DFT results

Formula, Symmetry, Case, Theory, Result
MgPbCSe, "R3m, rhombohedral", "neutral antisite Se on the C sublattice, 28-atom cell", PBE+D3(BJ), density of states within about 0.4 eV of the Fermi level 0.181 states/eV per atom
HfTiS4 (hafnium titanium sulfide), "P2/m, monoclinic", "free-standing 2D crystal, 2 layers", DFT-LDA, calculated smallest direct gap 0.291 eV
SiGeN2O, "P2_1, monoclinic", -, MACE-MPA-0+D3(BJ) (machine-learned potential), energy of formation -1.25 eV/atom
Al2AsPO8, "P222, orthorhombic", -, HSE06@PBE, calculated widest gap near the Fermi level 5.370 eV; calculated gap between filled and empty levels 5.370 eV
B19 TiPt(1 0 0) surface, -, 6.9 Å film, DFT (PBE), work function 4.09 eV
ScN (scandium nitride), -, "(001) thin film, about 11 Å thick, with Al for the outermost Sc", DFT (PBE), mean distance to the nearest neighbour 2.108 Å; height between the outermost atoms 8.839 Å; distance from a replaced site to the nearest atom of the rest of the film 1.995 Å
intermetallic FeAl(1 1 0) surface, "Pm-3m, cubic", 6.1 Å film, DFT (PBE), density of states within about 0.2 eV of the Fermi level 1.264 states/eV per atom; spin polarisation near the Fermi level -70.51 %; largest spin moment on one atom 1.922 μB
K2PdBr4 (potassium palladium bromide), "P4/mmm, tetragonal", "Cl substitutional on Br, 1 in 16", DFT (PBE), lattice constant a 7.519 Å; lattice constant c 4.418 Å; mean distance from the doped site to its nearest neighbour 2.345 Å; change in volume per atom -0.861 %